Computed values

[vdW-DF-C09] F6LiRbZn (P312), at the lattice parameters of RbLiHgF6: lowest ω_opt(Γ) (< 0 if imaginary) = 60.89 cm⁻¹